gas-phase reaction AlCpCl2 → AlCl2 + Cp by ωB97M(2)//PBE0-D3(BJ) (remark: not checked against measurements) => heat of reaction, ΔH, at 298 K 342.3 kJ/mol